B1WC run on AuSbS2 in P-1, neutral S vacancy (site 2 of 2), 32-atom cell finished: calculated maximum gap around the Fermi energy = 1.891 eV, calculated energy gap between occupied and unoccupied states = 1.891 eV
r2SCAN run on ZrMnRh2(110) in Fm-3m, #225, 6.6 Å slab finished: magnetic moment per atom = 1.1 μB per atom
r2SCAN run on CoPt(001) in I41/amd, #141, 9.4 Å slab finished: magnetic moment per atom = 1.2 μB per atom
PET-OMAD-S (machine-learned potential) run on Ta3WTi2C6 in P-1, #2, neutral point defect W_{Ti}, 24-atom simulation cell, with respect to the elemental phases finished: formation enthalpy = 2.4 eV
r2SCAN run on CaMgSc2Zn4(10-10) in R-3m, #166, 4.1 Å slab finished: DOS within ~0.2 eV of EF = 0.929 states/eV per atom
r2SCAN run on PtTe5(100) in P2/m, #10, 20.4 Å slab finished: DOS within ~0.2 eV of EF = 0.421 states/eV per atom
r2SCAN run on YIrO4 in P21/c, (001) surface, 10.8 Å film finished: workfunction = 4.8 eV
vdW-DF-cx run on Sb10Se3 in R-3m, #166 finished: DOS within ~0.4 eV of EF = 0.153 states/eV per atom
HSE06 run on TiNb2Ru3(10-10) in P-3m1, #164, 3.8 Å slab (remark: doubtful: it includes the strain energy of another functional's geometry) finished: surface formation energy = 2.6 J/m²
PBEsol run on Zr2TiSi2 in P4/mbm, (100) surface, 13.6 Å film finished: surface formation energy = 2.6 J/m²
HSE06 run on TlMnAsI6 in P312, (11-20) surface, 7.3 Å film finished: ionisation energy = 6.6 eV
rVV10 run on MoReS3Te in Pm, sheet, 1 layer finished: E_f = -0.4 eV/atom
evGW0@PBEsol run on WMoS3Se in Cm finished: calculated band gap = 1.3 eV
LDA run on Ca2MgV2O8 in R-3m, #166 (remark: doubtful: it includes the strain energy of another functional's geometry) finished: energy of mixing ΔE_mix (reference states: Ca3V2O8 and Mg3V2O8, both in space group R-3m) = 53.89 meV/atom
SevenNet-0 (machine-learned potential) run on Pt7Cu4 in P-1, #2, neutral point defect Cu_{Pt} (site 2 of 4), 33-atom simulation cell, Cu-rich chemical potentials finished: formation enthalpy = -0.2 eV
optPBE-vdW run on Sc4ZrTaCo6 in I4/mmm finished: magnetic moment per atom = 0.2 μB per atom